AgSnBi (space group F-43m, #216) was studied in PBEsol, where its cell volume per atom equals 26.5 Å³/atom.